Compound	Space group	System	Functional	Strain energy per atom [meV atom⁻¹]	Tension-positive uniaxial stress [GPa]
barium hexafluorostannate	No. 166	-2% strain applied along the [11-20] axis	SevenNet-0 (machine-learned potential)	0.997	-0.993
TlScF6	No. 148	+1.2% strain applied along the [0001] axis	GGA-PBEsol	0.190	0.337